Simulation summary

- amorphous GaZnO_x (Ga/Zn = 1/2), O atom (of a hydroxyl; neighbours Ga at 1.88 Å (which has 4 O), Zn at 1.98 Å (4 O), Zn at 2.24 Å (5 O); H at 1.003 Å; 1.0 Å from the defect) at interstitial H (charge +1; as a hydroxyl; nearest metals Ga at 2.4 Å, Zn at 2.5 Å, Zn at 2.5 Å, Zn at 2.6 Å and Zn at 2.8 Å): LAK ΔSCF on r2SCAN geometries (remark: a learned potential made the glass; includes a lasting rearrangement of the glass; without the cell's charged background, about 0.2 eV higher per unit of positive charge) O 1s core-level binding energy shift relative to the O average in the defect-free film 2.02 eV
- clean Ru(0001), O atom (bonded to H and C, and to Ru of the surface; donating an H bond to O) of intact adsorbed hexafluoroacetylacetone (enol), 0.99 nm⁻² coverage: r2SCAN ΔSCF on r2SCAN+rVV10 geometries (remark: not checked against measurements) core-level O 1s binding-energy shift (relative to O bonded to H and C in gaseous Hhfac, after adding the adsorbate-free surface's work function) -3.04 eV, initial-state part of the O 1s shift (relative to O bonded to H and C in gaseous Hhfac, after adding the adsorbate-free surface's work function) -0.14 eV, final-state (screening) part of the O 1s shift (relative to O bonded to H and C in gaseous Hhfac, after adding the adsorbate-free surface's work function) -2.90 eV
- α-quartz SiO2 (space group P3221), vacancy of O next to interstitial H, charge -1, atom: O with 2 Si at 1.59 to 1.77 Å, 2.4 Å from the defect: HSE06 ΔSCF on r2SCAN geometries (remark: such values missed their lab check) O 1s core-electron binding energy shift (ΔCEBE) relative to the pristine lattice -2.50 eV
- TaN(001)–amorphous HfO2–TaN(001) junction, O atom (bonded to 1 Ta at 2.03 Å and 2 Hf at 2.07 to 2.11 Å; 1.9 Å into the amorphous HfO2 from the electrode's outer plane) in a stack: LAK ΔSCF on r2SCAN geometries (remark: atoms' shifts narrowly missed their lab check; one small model of the interface; the shift's zero is unsure by a few tenths of an eV) O 1s core-level shift with respect to the mean binding energy in a-HfO2 3–5.5 Å from the metal -0.37 eV
- HfSiO4 on Si(001), O atom (bonded to 1 Si at 1.61 Å and 1 Hf at 1.93 Å with an angle of 169°; 0.7 Å into the amorphous HfSiO4 from the interface) in a stack: PBEsol ΔSCF on HSE06 geometries (remark: atoms' shifts narrowly missed their lab check; one small model of the interface) ΔEB(O 1s) referenced to the average line position inside the a-HfSiO4 layer -0.76 eV, initial-state shift ΔEB of the O 1s level relative to its mean in the interior of the amorphous HfSiO4 -0.21 eV, final-state contribution to the O 1s core-level shift relative to the mean line inside the amorphous HfSiO4 -0.55 eV
- monoclinic hafnium oxide, Si_Hf–Va_O center, charge -2, on the O site with 3 Hf at 2.04 to 2.14 Å, atom: O with 1 Si at 1.76 Å and 2 Hf at 2.05 to 2.17 Å, 1.8 Å from the defect: HSE06 ΔSCF on r2SCAN geometries (remark: such values missed their lab check) O 1s core-level shift relative to the same site in the perfect crystal -0.30 eV, O 1s core-level binding energy shift relative to the average over O sites in the perfect crystal -0.56 eV
- SiO2 on a 4H-SiC(11-20) substrate, O atom (bonded to 1 C at 1.37 Å and 1 Si at 1.66 Å with an angle of 114°; bonded to the added C; 2.8 Å into the amorphous SiO2 from the interface) at interstitial C (charge +2; 3.9 Å into the amorphous SiO2 from the interface) in a stack: r2SCAN ΔSCF on HSE06 geometries (remark: atoms' shifts narrowly missed their lab check; one small model of the interface; includes a wider rearrangement of the stack; not converged with the cell's size) O 1s core-level shift relative to the same atom in the defect-free structure 0.74 eV
- amorphous In-Ga-Zn oxide (In:Ga:Zn = 2:1:1), O atom (neighbours Zn at 1.87 Å (which has 4 O), In at 2.16 Å (6 O), In at 2.25 Å (5 O), In at 2.26 Å (5 O); 2.75 Å from the defect) at an O vacancy (charge +2; the missing O was bonded to 3 In and 1 Zn; nearest metals In at 2.2 Å, In at 2.2 Å, In at 2.4 Å, Zn at 2.9 Å and In at 3.6 Å): r2SCAN ΔSCF (remark: not checked against measurements; a learned potential made the glass; includes a lasting rearrangement of the glass; without the cell's charged background, about 0.2 eV higher per unit of positive charge) O 1s core-level binding energy shift relative to the O average in the defect-free film 0.60 eV
- amorphous InGaO_x (In/Ga = 1/5), O atom (neighbours Ga at 1.84 Å (which has 4 O), Ga at 1.89 Å (4 O), In at 2.20 Å (5 O); 2.44 Å from the defect) at an O vacancy (charge +2; the missing O was bonded to 3 Ga; nearest metals Ga at 2.1 Å, Ga at 2.6 Å, Ga at 2.7 Å, Ga at 3.1 Å and Ga at 3.4 Å): HSE06 ΔSCF on r2SCAN geometries (remark: not checked against measurements; a learned potential made the glass; includes a lasting rearrangement of the glass; without the cell's charged background, about 0.2 eV higher per unit of positive charge) O 1s core-level binding energy shift relative to the O average in the defect-free film 0.38 eV
- amorphous HfO2 on amorphous Al2O3, O atom (bonded to 3 Al at 1.74 to 1.85 Å; 2.4 Å from the defect's centre; 3.0 Å into the amorphous Al2O3 from the interface) at an O vacancy (charge 0; 1.9 Å into the amorphous Al2O3 from the interface) in a stack: r2SCAN ΔSCF on HSE06 geometries (remark: atoms' shifts narrowly missed their lab check; one small model of the interface) O 1s core-level shift relative to the same atom in the defect-free structure 0.26 eV
- cubic Sc2O3 (space group Ia-3), vacancy of O next to a vacancy of O, charge 0, atom: O with 4 Sc at 2.10 to 2.15 Å, 2.7 Å from the defect: HSE06 ΔSCF on r2SCAN geometries (remark: such values missed their lab check) O 1s core-electron binding energy shift (ΔCEBE) relative to the pristine lattice -0.05 eV
- clean Rh(111), O atom (bonded to Ru, and to 2 Rh of the surface; one of 2 alike) of intact adsorbed RuO4, 1.01 nm⁻² coverage: RPBE ΔSCF on r2SCAN+rVV10 geometries (remark: not checked against measurements; partly dissociated, with a bond stretched by over 18%; at best metastable, as a reacted form is lower) O 1s XPS chemical shift referenced to O bonded to Ru in the free RuO4 molecule after addition of the adsorbate-free surface's work function -4.49 eV
- InGaZnO4 (amorphous, low density, 4.75 g/cm³), O atom (neighbours Ga at 1.81 Å (which has 4 O), In at 2.04 Å (4 O), Zn at 2.40 Å (5 O); 3.43 Å from the defect) at an O vacancy (charge 0; the missing O was bonded to 1 In and 2 Zn; nearest metals In at 2.0 Å, Zn at 2.2 Å, Zn at 2.6 Å, Ga at 3.1 Å and Ga at 3.3 Å): LAK ΔSCF on r2SCAN geometries (remark: not checked against measurements; a learned potential made the glass; includes a lasting rearrangement of the glass) O 1s core-level binding energy shift relative to the O average in the defect-free film -0.80 eV
- bare Ir(111), O atom (bonded to Mo) of intact adsorbed MoO2Cl2, coverage 0.98 per nm²: PBEsol ΔSCF on r2SCAN+rVV10 geometries (remark: not checked against measurements; partly dissociated, with a bond stretched by over 18%; at best metastable, as a reacted form is lower) O 1s XPS chemical shift referenced to O bonded to Mo in the free MoO2Cl2 molecule after addition of the adsorbate-free surface's work function -3.15 eV
- diamond cubic silicon, As_Si–O_i center, charge +1, atom: O with 2 Si at 1.60 to 1.63 Å, part of the defect: r2SCAN ΔSCF (remark: such values missed their lab check; one k-point can split like atoms by about 0.3 eV) O 1s binding energy minus that of interstitial oxygen in charge state 0 0.50 eV, initial-state term of ΔEB(O 1s) (reference: interstitial O, defect charge 0) 0.49 eV, O 1s XPS shift due to final-state effects (referenced to interstitial oxygen in the 0 charge state) 0.01 eV
- amorphous mixed oxide of indium, gallium and zinc in the atomic proportions 3:1:2, O atom (of a hydroxyl; neighbours In at 2.15 Å (which has 6 O), In at 2.17 Å (6 O), Zn at 2.25 Å (5 O); H at 0.970 Å; 0.97 Å from the defect) at interstitial H (charge -1; as a hydroxyl; nearest metals In at 2.6 Å, In at 2.6 Å, Ga at 2.7 Å, Zn at 2.8 Å and In at 3.1 Å): LAK ΔSCF on r2SCAN geometries (remark: a learned potential made the glass; it may ionize in a larger cell; metals trap two of the electrons, and in HSE06 such forms are almost never as stable as charge +1; without the cell's charged background, about 0.2 eV higher per unit of positive charge) O 1s core-level binding energy shift relative to the O average in the defect-free film 1.64 eV